Calculated properties

trigonal TlMgNpBr6 in P-31c / r²SCAN+U / site moments (Np) 3.78 μB
ZrMnAs in P-62m / DFT-r2SCAN / largest spin moment within a sphere 3.34 μB
triclinic C20H14O4 in P-1 / r²SCAN+rVV10 / electron mass (at 14° from [011]) 3.0 m_e / electron mass (at 16° from [01−1]) 8.6 m_e / electron mass (at 12° from the normal to the bc plane) 34 m_e
C7H7CeN2O8 in P-1 / r²SCAN+rVV10 / mean Bader basin volume (Ce) 16.7 Å³ / mean Bader basin volume (C) 7.5 Å³ / mean Bader basin volume (O) 15.8 Å³ / mean Bader basin volume (N) 13.9 Å³ / mean Bader basin volume (H) 3.6 Å³
HfFeSn in Cmcm / DFT-r2SCAN / volume 18 Å³ per atom
tetragonal NH6PO4 (ammonium dihydrogen phosphate) in I-42d / DFT-HSE06 / calculated band gap 7.4 eV [observed: optical gap = 6.8 eV (approximate one-photon absorption edge)]
YAgTe2 in Amm2 / r²SCAN+rVV10 / absorption of a small sphere in water (400 to 700 nm) 11 μm²/μm³ / absorption of a small sphere in water (700 to 1350 nm) 3.7 μm²/μm³
CdBeO2 in Pna21 / DFT-r2SCAN / formation energy -2.0 eV per atom